First-principles data

compound	symmetry	case	method	remark	result
BaAg₅ (0001) (P6/mmm)/HfB₁₂ (111) (Fm3̄m) junction, coincidence cell 2	-	-	r2SCAN+rVV10	-	closest atomic contact across the interface 2.26 Å
Nb2Ru2Ir	I4/mmm	-	r²SCAN	-	formation enthalpy -0.27 eV/atom
ZrSiS (001) (P4/nmm)/MgBr₂ (0001) (P3̄m1) junction	-	-	r2SCAN+rVV10	-	closest atomic contact across the interface 3.56 Å; interfacial dipole 0.0855 eV
tetragonal N1 P3 Zn6	P4₂/nmc	-	r²SCAN	-	volume per atom 16.7 Å3/atom
MgO (100) (Fm3̄m) on BaHfN₂ (001) (P4/nmm)	-	-	r2SCAN+rVV10 with HSE06 band edges	-	VBO (MgO relative to BaHfN₂) -1.84 eV; CBO (MgO relative to BaHfN₂) 2.71 eV
Li₃Sb (110) (Fm3̄m)/BeSe (110) (F4̄3m) junction	-	-	r2SCAN+rVV10	-	work of separation W_sep 0.421 J m-2; closest atomic contact across the interface 2.51 Å; interfacial dipole -0.258 eV
Pm-3m TbZn(110) on Fm-3m CaSe(100)	-	-	r2SCAN+rVV10	-	closest atomic contact across the interface 2.97 Å; interfacial dipole 1.12 eV
Bi₂Te₃ (0001) (R3̄m) on Sb₂Te₃ (0001) (R3̄m)	-	-	r2SCAN+rVV10 with HSE06 band edges	-	VBO (Bi₂Te₃ relative to Sb₂Te₃) -0.503 eV; CBO (Bi₂Te₃ relative to Sb₂Te₃) -0.453 eV
La₂O₂Te (101) (I4/mmm)/InSe (0001) (P6₃/mmc) junction	-	-	r2SCAN+rVV10	-	work of separation W_sep 0.362 J m-2; closest atomic contact across the interface 3.29 Å; interfacial dipole -1.23 eV
Fm-3m KF(100) on Fm-3m BaSe(100)	-	-	r2SCAN+rVV10 with HSE06 band edges	-	VBO (KF relative to BaSe) -4.24 eV; CBO (KF relative to BaSe) 1.49 eV
BiGaGe10O24	Cmm2	carriers: electrons	HSE06 with spin-orbit coupling where it matters	-	average electron effective mass 0.46 m₀
P-6m2 WN(10-10) on P-6m2 TaN(10-10), fit 2	-	-	r2SCAN+rVV10	-	work of separation W_sep 3.56 J m-2; closest atomic contact across the interface 2.14 Å; Φ(WN) − Φ(TaN) -0.455 eV
tetragonal Al3 Y1 Zr8	P4/mmm	-	r²SCAN	-	rigidity modulus 50 GPa; Young's modulus of elasticity 128 GPa
ZrS3 on CdI2	-	-	r2SCAN+rVV10 with HSE06 band edges	this method failed a lab check: barrier for holes	VBO (CdI₂ relative to ZrS₃) -0.0303 eV
MgO (100) (Fm3̄m)/RuP₂ (101) (Pnnm) junction	-	-	r2SCAN+rVV10	-	work of separation W_sep 0.852 J m-2; closest atomic contact across the interface 2.65 Å; interfacial dipole -1.47 eV
Re6ZnAl2	I4/mmm	partner: MgO(001), face: (0 0 1)	r2SCAN+rVV10	-	r2SCAN+rVV10 work of adhesion to MgO(001) 2.84 J m-2; r2SCAN+rVV10 wetting ratio with MgO(001) 0.56
ScSi (001) (Cmcm)/Co₂MnSi (211) (Fm3̄m) junction	-	-	r2SCAN+rVV10	-	work of separation W_sep 3.24 J m-2; closest atomic contact across the interface 2.24 Å; Φ(ScSi) − Φ(Co₂MnSi) -0.604 eV
Lu₂Si₂O₇ (110) (C2/m)/PbTiO₃ (100) (Pm3̄m) junction	-	-	r2SCAN+rVV10	-	work of separation W_sep 1.45 J m-2; closest atomic contact across the interface 2.02 Å; interfacial dipole 0.374 eV
interface of InₓGa₁₋ₓAs (x = 0.3125) with AlAs₁₋ₓSbₓ (x = 0.25) grown on In₀.₂₅Ga₀.₇₅As(001)	-	-	HSE06+SOC	-	CBO (AlAs₀.₇₅Sb₀.₂₅ relative to In₀.₃₁₂₅Ga₀.₆₈₇₅As) 0.576 eV; VBO (In₀.₃₁₂₅Ga₀.₆₈₇₅As relative to AlAs₀.₇₅Sb₀.₂₅) 0.207 eV; calculated bandgap of In₀.₃₁₂₅Ga₀.₆₈₇₅As 0.809 eV; calculated bandgap of AlAs₀.₇₅Sb₀.₂₅ 1.59 eV
Fm-3m MgO(100) on R-3m KErS2(10-14)	-	-	r2SCAN+rVV10 with HSE06 band edges	4f levels left out	VBO (MgO relative to KErS₂) -0.560 eV; CBO (MgO relative to KErS₂) 2.93 eV
Pm-3m SrTiO3(110) on F-43m GaP(110)	-	-	r2SCAN+rVV10	-	work of separation W_sep 1.24 J m-2; closest atomic contact across the interface 1.98 Å; interfacial dipole -1.51 eV
Ta₂Te₃ (201̄) (C2/m)/NaBr (110) (Fm3̄m) junction	-	-	r2SCAN+rVV10	this method failed a lab check: work of separation	work of separation W_sep 0.215 J m-2
MgF₂ (110) (P4₂/mnm) on PbS (110) (Fm3̄m), coincidence cell 3	-	-	r2SCAN+rVV10 with HSE06 band edges	-	VBO (MgF₂ relative to PbS) -6.42 eV; CBO (MgF₂ relative to PbS) 2.77 eV
cubic Ti1 V1	Pm3̄m	-	r²SCAN	-	volume per atom 16.2 Å3/atom
BaSnF₆ (101̄0) (R3̄)/GeAsSe (001) (Pnna) junction	-	-	r2SCAN+rVV10	-	work of separation W_sep 0.176 J m-2; closest atomic contact across the interface 2.99 Å; interfacial dipole 0.0658 eV
CaF₂ (110) (Fm3̄m) on GaAs (110) (F4̄3m)	-	-	r2SCAN+rVV10 with HSE06 band edges	-	VBO (CaF₂ relative to GaAs) -5.63 eV; CBO (CaF₂ relative to GaAs) 2.55 eV
Ni₃Se₂ (101̄1) (R32)/Ba₃V₂O₈ (0001) (R3̄m) contact	-	-	r2SCAN+rVV10 with HSE06 band edges	this method failed a lab check: a barrier's change between two metals on one substrate	electron barrier height 3.84 eV; hole barrier height 1.50 eV
SrF₂ (111) (Fm3̄m)/RbHoO₂ (0001) (R3̄m) junction	-	-	r2SCAN+rVV10	-	work of separation W_sep 0.154 J m-2; closest atomic contact across the interface 3.10 Å; interfacial dipole 0.194 eV
P42/mnm RuO2(110) on P42/mnm IrO2(110)	-	-	r2SCAN+rVV10	-	work of separation W_sep 3.81 J m-2; closest atomic contact across the interface 1.93 Å; Φ(RuO₂) − Φ(IrO₂) -0.563 eV
KF (100) (Fm3̄m)/HfZrO₄ (001) (P2₁) [ferroelectric hafnia (100)] junction	-	-	r2SCAN+rVV10	-	work of separation W_sep 0.887 J m-2; closest atomic contact across the interface 2.17 Å; interfacial dipole -3.12 eV
trigonal Al6 Ni3 Zn1	P3̄m1	-	r²SCAN	-	bulk modulus B_0 131 GPa
rhombohedral Ca1 Hf1 O3	R3̄	-	r²SCAN	-	r2SCAN high-frequency relative permittivity 3.69